Calculations on L12 Pt3Ga (Pm-3m) with DFT (PBEsol) yield an electronic DOS in a window of about ±0.2 eV centered on the Fermi energy of 0.629 states/eV per atom and an average electron speed at the Fermi level of 3.569 10⁵ m/s. With HSE06 hybrid DFT, we obtain for AlPt₂O₄ (Fd3̄m, #227) a calculated bandgap of 0.0 eV. With SevenNet-0 (machine-learned potential), we obtain for ordered Ge₀.₈₇₅Sn₀.₁₂₅ (P3m1, #156) a lowest zone-center optical phonon frequency (negative if imaginary) of 26.36 cm⁻¹. With DFT (PBEsol), we obtain for SnZrBa₂O₆ (P4/mmm, #123) (uniaxial strain ε = +3% along [001]) a mean atomic volume of 15 A^3/atom.